*CO2 → *CO + *O on NiAl(100) (Al-terminated) | rev-vdW-DF2 (remark: this method missed its lab check) | forward activation barrier from the adsorbed reactant 0.65 eV | transition-state energy referenced to the vapor-phase reactant -1.47 eV
decomposition of adsorbed CH2OH to adsorbed CH2 and adsorbed OH on Al/Ru-terminated RuAl(110) | rev-vdW-DF2 (remark: this method missed its lab check) | forward activation barrier from the adsorbed reactant 0.19 eV